Task: estimate the PBE0-D3(BJ)//ωB97X-D3(BJ) result for gaseous LuH (name: lutetium monohydride) (remark: not checked against measurements).
Answer: IP_vert 6.62 eV and adiabatic ionization energy 6.60 eV

Task: estimate the HSE06 on r²SCAN geometries result for an O atom (bonded to 2 In, 1 Ga and 1 Zn; 3.22 Å from the defect) at interstitial H (charge -1; as H on metal; nearest metals Zn at 1.6 Å, Ga at 1.8 Å, Ga at 2.7 Å, In at 3.1 Å and Ga at 3.3 Å) in amorphous InGaZnO4 (a-InGaZnO4) (remark: such values missed their lab check; a learned potential made the glass; usually not the lowest form at this charge; the sign means little, as η is near 1).
Answer: C_Q(¹⁷O) -3.05 MHz

Q: What does rev-vdW-DF2 give for the dissociation of Co(CH2CHCH2)(CO)* into Co(CO)* and CH2CHCH2* on the Co/Si-terminated CoSi(100) surface precovered with 12.8 Si atoms per nm² (A = 1.17 nm²) (remark: the surface itself rearranges; the layer rearranges into a higher form than its reference, and a lower one may exist)?
A: The Co-C separation at the saddle point for the dissociating bond is 3.06 Å, the magnitude of the TS imaginary frequency with the slab atoms held fixed is 50 cm-1, the Bader charge on the adsorbate in the transition state (net) is -1.12 e and the ZPE correction to the forward barrier is -0.03 eV.

Task: estimate the PBEsol on r²SCAN geometries result for zirconium on a titanium site at a coherent twin boundary on (111) passing through the cation plane in TiN in Fm-3m (remark: not checked against measurements).
Answer: segregation energy at the site closest to the fault plane (negative = bound) -0.327 eV

Task: estimate the optB88-vdW//rev-vdW-DF2 result for Ti3Si in P42/n.
Answer: enthalpy of formation at 298 K (harmonic approximation) -0.460 eV per atom

Task: estimate the DFT (LDA) result for perovskite SrZrO3 ((110) film at -2% biaxial strain, space group Pnma) (remark: not checked against measurements).
Answer: calculated bandgap energy 3.86 eV

Q: What does LAK ΔSCF on r²SCAN geometries give for a Ga atom (with a share of the trapped electrons; neighbours O at 1.94, 1.96, 1.96 and 1.98 Å; nearest metal Ga at 2.58 Å; 1.76 Å from the defect) at an O vacancy (charge 0; the missing O was bonded to 2 Ga and 1 Zn; nearest metals Ga at 1.6 Å, Ga at 1.8 Å, Zn at 2.5 Å, Ga at 3.0 Å and Ga at 3.3 Å) in a-GaZnO (Ga:Zn = 5:1) (remark: not checked against measurements; a learned potential made the glass)?
A: The gallium 2p core-level binding energy minus its mean value in the film without defects is -0.32 eV.

Q: What does ωB97M(2)//PBE0-D3(BJ) give for the gas-phase reaction Si(OiPr)4 → SiH(OiPr)3 + Me2CO (remark: not checked against measurements)?
A: The ΔH(298 K) of reaction is 174.2 kJ mol⁻¹.

Task: estimate the PBE0-D3(BJ) result for the gas-phase reaction MoCl5(NHMe2) → MoCl5 + HNMe2 (remark: this method missed its lab check).
Answer: bond dissociation enthalpy at 298 K 111.2 kJ mol⁻¹ and entropy of reaction at 298 K and 1 bar 175 J/(mol K)

Q: What does RPBE give for a (132) twin in C54-type TiSi2 (with a the shortest axis and c the longest) (remark: not checked against measurements)?
A: The GB energy is 0.948 J/m^2.

Task: estimate the DFT-r2SCAN result for Tc on Hf's site in monoclinic HfO2 (in its lowest form at each charge) (remark: not checked against measurements).
Answer: relaxation volume of the defect with charge 0 -0.7 Å3

Q: What does r²SCAN+rVV10 give for 6-atom Ni nucleus on a Cu(111) substrate (unreacted with the surface) (remark: this method missed its lab check)?
A: The energy of the heaped or upright form less the flat-lying form is 0.26 eV.

Task: estimate the DFT-PBEsol result for rutile-phase TiO2 with 1 substitutional Sn on the Ti sublattice per 8-formula-unit supercell ((110) film coherently strained to IrO2, space group P1, ideal rutile axes with a ≤ b) (remark: not checked against measurements; the cell is polar, so this may be a frozen ferroelectric's response; undoped rutile TiO2 comes out much too soft; includes local shifts around the defects).
Answer: ionic polarization calculated from formal charges 17.5 μC cm⁻²

Q: What does HSE06-D3(BJ)//r²SCAN+rVV10 give for amorphous-phase Al2O3, θ(F) = 7.2 nm⁻² (cell area 1.11 nm²) (remark: one patch of a glass that a learned potential made; the surface is metastable, as it has a lower form)?
A: The valence band edge of the slab, referenced to the vacuum level is -9.13 eV and the LUMO energy of the slab with respect to the vacuum level is -3.47 eV.

Task: estimate the transition-state theory on HSE06-D3(BJ)//r²SCAN+rVV10 with a CCSD(T) cluster correction result for the reaction O-H* + Si2H6 → O-SiH2(SiH3)* + H2 (first ligand exchange) on α-cristobalite SiO2(101) with 4.9 single silanols per nm² (1.63 nm² cell) (remark: r2SCAN+rVV10 missed its lab check on barriers).
Answer: log_10 k(300 °C) for barrier crossing by the adsorbed reactant (k in s⁻¹) -4.1 and log_10 k(400 °C) for barrier crossing by the adsorbed reactant (k in s⁻¹) -1.8

Task: estimate the DFT-PBEsol result for interstitial Ga in hexagonal La2O3 in P-3m1 (in the lowest form on its migration path) (remark: a rival form or path lies close; not checked against measurements).
Answer: min eig(P_ij), elastic dipole tensor, q = +1, E_F − E_VBM = 0 (positive for expansion) 9.0 eV, middle eigenvalue of the elastic dipole tensor, charge state +1, E_F at the valence band maximum (positive for lattice expansion) 9.3 eV and maximum principal elastic dipole, charge +1, E_F − E_VBM = 0 (positive for expansion) 15.0 eV